At the r²SCAN+rVV10 with HSE06 band edges level, a c-BN (100)/rhombohedral MgCN2 (01-12) heterostructure shows a ΔEv (BN relative to MgCN2) of 0.84 eV and a ΔEc (BN relative to MgCN2) of 1.61 eV. At the r²SCAN+rVV10 with HSE06 band edges level, an orthorhombic BaTiO3 (010)/β-PbF2 (110) heterostructure shows a ΔEv (BaTiO3 relative to PbF2) of 1.42 eV.